DFT results

GGA-PBE gives Ta2NbAl9 (100) in C2/m, no. 12 (film 6.8 angstroms in thickness) an electron work function of 4.2 eV.
GGA-PBEsol predicts that TaTiRu2 (110) in P4/mmm, no. 123 (film 6.5 angstroms in thickness) has an electron work function of 4.7 eV.
BLYP predicts that the (001) surface of FeB-type TiSi in Pnma (7.4 Å film) has an electron work function of 3.4 eV.
LDA predicts that L21 Co2MnSi (110) (film 5.8 angstroms in thickness) has an electron work function of 5.1 eV.
LDA gives BaHg (110) in Pm-3m, no. 221 (film 17.3 angstroms in thickness) an electron work function of 2.8 eV.
LDA predicts that the (010) facet of nickel monosilicide (NiSi) in Pmmn, no. 59 (film 9.8 angstroms in thickness) has an electron work function of 4.9 eV. In the lab, NiSi (Pnma) shows a work function of 4.82 eV.
GGA-PBE predicts that VCoNiSi6 (100) in I4mm, no. 107 (film 7.2 angstroms in thickness) has an electron work function of 4.6 eV.
GGA-PBEsol gives TiNiSi4 (11-20) in R-3m, no. 166 (film 5.5 angstroms in thickness) an electron work function of 4.7 eV.
GGA-PBE predicts that TiMo (100) in Cmmm, no. 65 (film 6.3 angstroms in thickness) has an electron work function of 3.6 eV.
WC gives the (11-20) surface of SnCdTe2 in R-3m (6.5 Å film) an electron work function of 4.5 eV.
r²SCAN predicts that the (100) surface of Li2Sn5 in P4/mbm (5.1 Å film) has an electron work function of 3.8 eV.
r2SCAN+SOC predicts that the (110) surface of WMoSi4 in Imma (3.9 Å film) has an electron work function of 5.0 eV.
GGA-PBE gives KFe2As2 (101) in I4/mmm, no. 139 (film 3.6 angstroms in thickness) an electron work function of 4.3 eV.
LDA predicts that the (100) facet of vanadium dioxide(R) (film 9.1 angstroms in thickness) has an electron work function of 6.0 eV. When VO2 (P21/c) is measured, the work function is 4.81 eV.
WC predicts that the (110) surface of B2 PtAl in Pm-3m (6.6 Å film) has an electron work function of 4.8 eV.
LDA predicts that WPtNi (100) in Imm2, no. 44 (film 4.1 angstroms in thickness) has an electron work function of 5.2 eV.
LDA predicts that MoRe (10-10) in R-3m, no. 166 (film 6.4 angstroms in thickness) has an electron work function of 4.7 eV.
PW91 gives a (10-10)-oriented slab of dititanium oxide (Ti2O) (about 10 Å thick, with germanium in place of the outermost titanium) an electron work function of 4.4 eV.
GGA-PBEsol gives a (001)-oriented slab of Au2Al (about 9 Å thick, with indium in place of the outermost gold) an electron work function of 4.0 eV.
GGA-PBE gives RhCuAl4 (100) in I422, no. 97 (film 6.0 angstroms in thickness) an electron work function of 4.3 eV.
GGA-PBE predicts that the Br_{S} defect (site 1 of 3) in a sheet of Mo3SeS5 (doped with 5% bromine) (remark: doubtful) has an electron work function of 3.9 eV.
LDA gives the (0001) surface of rhombohedral Bi in R-3m (11.5 Å film) an electron work function of 4.5 eV. In experiments on Bi (R-3m), the work function is 4.23 eV (photoelectric).
revPBE predicts that a two-dimensional crystal of ReMoW2S8 has an electron work function of 4.0 eV.
GGA-PBE predicts that HfWO4 (101) in P4/mmm, no. 123 (film 8.7 angstroms in thickness) has an electron work function of 3.8 eV.